Crystal; Space group; System; Theory; Remark; Result
MgCu2In; -; slab cut parallel to the (110) plane, ~11 Å thick, outermost Cu replaced by Zn; DFT (PBEsol); doubtful; WF 4.17 eV
Sr3Rh2Zn; R-3c; neutral Zn vacancy, 24-atom cell; DFT (PBEsol); -; density of states within about 0.4 eV of the Fermi energy 0.514 states/eV per atom
VNi2Zn; P4/mmm; -; OFR2; -; density of states within about 0.4 eV of the Fermi energy 0.712 states/eV per atom
orthorhombic RuCo4Ni3; Pmm2; (110) surface, 10.1 Å thick film; r2SCAN meta-GGA; doubtful; surface energy σ 2.17 J m-2